r2SCAN predicts that LaPd2Sn2 [C2/m] has a shortest interatomic distance d_min of 2.653 angstrom.
r2SCAN predicts that Ag2In3 [C2/m] has a shortest interatomic distance d_min of 2.920 angstrom.
r2SCAN predicts that Y3Pt2Ni [P21/m] has a shortest interatomic distance d_min of 2.691 angstrom.
r2SCAN gives a Pt2NiGe4(11-20) slab [R-3m] (thickness t = 9.8 Å) (remark: doubtful: the cells may differ in a second way, such as a distortion that only some of them made, so their differences needn't come from the stated change) a shortest interatomic distance d_min of 2.357 angstrom.
HSE06 gives Sr6SeTe5 [C2/m] a shortest interatomic distance d_min of 3.220 angstrom.
r2SCAN predicts that La6SbTe3S2 [C2/m] has a shortest interatomic distance d_min of 2.984 angstrom.
r2SCAN predicts that Au4Ag5In [C2/m] has a shortest interatomic distance d_min of 2.869 angstrom.
r2SCAN gives MgSn2 [C2/m] a shortest interatomic distance d_min of 2.951 angstrom.
HSE06 predicts that RbLiZnO2 [C2/m] has a shortest interatomic distance d_min of 1.918 angstrom.
HSE06 gives In4AlP2Sb3 [Cm] a shortest interatomic distance d_min of 2.497 angstrom.
PBEsol predicts that LaCu3P2 [C2/m] has a shortest interatomic distance d_min of 2.292 angstrom.
PBEsol gives RbO3 [P21/c] a shortest interatomic distance d_min of 1.339 angstrom.
r2SCAN predicts that RuAsTe [P21/c] has a shortest interatomic distance d_min of 2.427 angstrom.
PBEsol predicts that TlHClBr [Cm] has a shortest interatomic distance d_min of 1.411 angstrom.
r2SCAN predicts that Pd8AuIn2 [C2/m] has a shortest interatomic distance d_min of 2.697 angstrom.
PBEsol gives FeAs4 [C2/m] a shortest interatomic distance d_min of 2.289 angstrom.